When the (100) face of Pt2CuZn (I4/mmm) (5.9-Å-thick slab) is calculated with PET-MAD-S 1.6 (machine-learned potential), the E_surf is 1.90 J/m². When the (11-20) surface of K3LaBr6 (R-3) (8.2 Å film) is calculated with SOGGA (remark: doubtful: it includes the strain energy of another functional's geometry), the E_surf is 0.12 J/m².